Calculated properties

a free-standing (001) film of 6 cation layers cut from tetragonal (P42/nmc) Hf0.5Zr0.5O2, indexed on a 3.6 × 3.6 × 5.2 Å cell, Hf and Zr in alternate planes, with 1 HF taken up on each face per 26 Å² cell by r²SCAN+rVV10 (remark: not checked against measurements; the film left that phase as it relaxed, and what it became depends on the search) => excess stress per face along the cell's 5.06 Å edge (positive if tensile) 1.39 N/m, excess stress per face perpendicular to the cell's 5.06 Å edge (positive if tensile) 0.51 N/m, magnitude of the shear excess stress per face along the cell's 5.06 Å edge 1.76 N/m
isolated slab with 4 metal-atom layers built from bulk ferroelectric Pca21 ZrO2 in the (001) orientation, c is the polar axis, 2 O per 27 Å² exchanged for F on each surface (2 F per O), faces assigned from the as-cleaved polarization by r²SCAN+rVV10 (remark: not checked against measurements; the film left that phase as it relaxed, and what it became depends on the search) => excess stress per face along the cell's 5.06 Å edge (positive if tensile) -2.58 N/m, excess stress per face perpendicular to the cell's 5.06 Å edge (positive if tensile) -3.52 N/m, magnitude of the shear excess stress per face along the cell's 5.06 Å edge 0.01 N/m